| crystal | space group | system | functional | remark | result |
|---|---|---|---|---|---|
| NaSO2 | No. 13 | (001) facet, 14.4-Å-thick slab | GGA-PBEsol | - | ⟨d_NN⟩ 1.722 angstrom; vertical distance between the film's topmost and bottommost nuclei 13.12 angstrom; shortest interatomic distance 1.516 angstrom |
| MgRh3In2 | No. 164 | (11-20) facet, 8.9-Å-thick slab | r²SCAN | - | ⟨d_NN⟩ 2.692 angstrom; vertical distance between the film's topmost and bottommost nuclei 6.971 angstrom; shortest interatomic distance 2.660 angstrom |
| TiNb10 | No. 12 | (001) facet, 12.3-Å-thick slab | r²SCAN | - | ⟨d_NN⟩ 2.720 angstrom; vertical distance between the film's topmost and bottommost nuclei 11.36 angstrom; shortest interatomic distance 2.608 angstrom |
| Mn3Rh | Pm-3m | (111) surface, 6.2 Å film | GGA-PBEsol | doubtful | ⟨d_NN⟩ 2.481 angstrom; vertical distance between the film's topmost and bottommost nuclei 4.106 angstrom; shortest interatomic distance 2.464 angstrom |
| CaScAu4 | - | (110) film, about 10 Å thick, with Ag for the outermost Au | GGA-PBEsol | - | ⟨d_NN⟩ 2.832 angstrom; thickness between the outermost atoms 8.498 angstrom; substituent–host NN distance in the slab 2.766 angstrom |
| HgTeCl | No. 2 | freestanding sheet, layer count 4 | r2SCAN+D3(BJ) | - | ⟨d_NN⟩ 2.620 angstrom; thickness between the outermost atoms 20.54 angstrom; average layer-to-layer distance 5.763 angstrom |
| Zr2SbP | P63/mmc | (11-20) surface, 3.8 Å film | r²SCAN | - | ⟨d_NN⟩ 2.616 angstrom; vertical distance between the film's topmost and bottommost nuclei 3.245 angstrom; shortest interatomic distance 2.529 angstrom |
| La6GaSn2 | P-62m | (10-10) surface, 7.1 Å film | r²SCAN | - | ⟨d_NN⟩ 3.139 angstrom; vertical distance between the film's topmost and bottommost nuclei 5.462 angstrom; shortest interatomic distance 3.020 angstrom |
| Ti6CoCu5 | No. 12 | (001) facet, 6.3-Å-thick slab | GGA-PBEsol | - | ⟨d_NN⟩ 2.507 angstrom; vertical distance between the film's topmost and bottommost nuclei 4.043 angstrom; shortest interatomic distance 2.467 angstrom |
| ordered Hf0.75Ti0.25Bi | No. 59 | freestanding sheet, thickness 1 layer | r2SCAN+D3(BJ) | - | ⟨d_NN⟩ 2.977 angstrom; thickness between the outermost atoms 4.698 angstrom; lattice parameter a 5.221 angstrom; lattice parameter b 10.40 angstrom |
| Os2B3 | P63/mmc | (10-10) surface, 5.1 Å film | r²SCAN | - | ⟨d_NN⟩ 1.995 angstrom; vertical distance between the film's topmost and bottommost nuclei 3.229 angstrom; shortest interatomic distance 1.774 angstrom |
| pyrite-type SiN2 | - | (110) facet, 7.9-Å-thick slab | HSE | - | ⟨d_NN⟩ 1.582 angstrom; vertical distance between the film's topmost and bottommost nuclei 7.803 angstrom; shortest interatomic distance 1.436 angstrom |
| MgNi2In | No. 194 | (10-10) facet, 3.7-Å-thick slab | r²SCAN | - | ⟨d_NN⟩ 2.428 angstrom; vertical distance between the film's topmost and bottommost nuclei 2.757 angstrom; shortest interatomic distance 2.321 angstrom |
| Cs2SrZn2S4 | No. 12 | (010) facet, 6.1-Å-thick slab | HSE | - | ⟨d_NN⟩ 2.570 angstrom; vertical distance between the film's topmost and bottommost nuclei 4.334 angstrom; shortest interatomic distance 2.133 angstrom |
| Ti2InN MAX phase | - | (10-10) facet, 13.2-Å-thick slab | r²SCAN | - | ⟨d_NN⟩ 2.279 angstrom; vertical distance between the film's topmost and bottommost nuclei 13.02 angstrom; shortest interatomic distance 1.998 angstrom |
| Ru3Pt2Ni | No. 156 | (11-20) facet, 8.1-Å-thick slab | GGA-PBEsol | - | ⟨d_NN⟩ 2.516 angstrom; vertical distance between the film's topmost and bottommost nuclei 6.771 angstrom; shortest interatomic distance 2.393 angstrom |
| Pt2PdSi4 | No. 166 | (11-20) facet, 9.6-Å-thick slab | r²SCAN | - | ⟨d_NN⟩ 2.385 angstrom; vertical distance between the film's topmost and bottommost nuclei 7.809 angstrom; shortest interatomic distance 2.306 angstrom |
| NbO | - | thin (110)-oriented layer, thickness ≈ 10 Å, Ta substituted for the outermost Nb | GGA-PBEsol | - | ⟨d_NN⟩ 2.000 angstrom; thickness between the outermost atoms 8.537 angstrom; substituent–host NN distance in the slab 1.961 angstrom |
| PtPdSi4 | No. 166 | (11-20) facet, 4.1-Å-thick slab | r²SCAN | - | ⟨d_NN⟩ 2.425 angstrom; vertical distance between the film's topmost and bottommost nuclei 2.309 angstrom; shortest interatomic distance 2.420 angstrom |
| double perovskite Ca2ScSbO6 | - | (010) facet, 8.5-Å-thick slab | HSE | - | ⟨d_NN⟩ 2.010 angstrom; vertical distance between the film's topmost and bottommost nuclei 7.496 angstrom; shortest interatomic distance 1.881 angstrom |
| Ni2AuCu8 | C2/m | (001) surface, 5.5 Å film | r²SCAN | - | ⟨d_NN⟩ 2.445 angstrom; vertical distance between the film's topmost and bottommost nuclei 4.921 angstrom; shortest interatomic distance 2.416 angstrom |
| Li2TlMnBr6 | No. 2 | (100) facet, 15.6-Å-thick slab | r²SCAN | - | ⟨d_NN⟩ 2.588 angstrom; vertical distance between the film's topmost and bottommost nuclei 15.91 angstrom; shortest interatomic distance 2.455 angstrom |
| Sn2InSbTe5 | No. 36 | freestanding sheet, layer count 2 | rVV10 | - | ⟨d_NN⟩ 2.909 angstrom; thickness between the outermost atoms 23.66 angstrom; average layer-to-layer distance 9.909 angstrom |
| HfCoSi3 | No. 65 | (100) facet, 5.7-Å-thick slab | r²SCAN | - | ⟨d_NN⟩ 2.326 angstrom; vertical distance between the film's topmost and bottommost nuclei 4.111 angstrom; shortest interatomic distance 2.143 angstrom |